| compound | case | method | remark | binding energy of the complex (energy released on pairing) for Mg(Hf)^× + Ta(Hf)^• -> (Mg(Hf)-Ta(Hf))^• [eV] |
|---|---|---|---|---|
| ferroelectric orthorhombic hafnia | Ta–Mg complex (Ta(Hf)–Mg(Hf)) | PBE0 | the host may rearrange around Mg_Hf–Ta_Hf(+1); the host may rearrange around Mg_Hf(0) | 0.67 |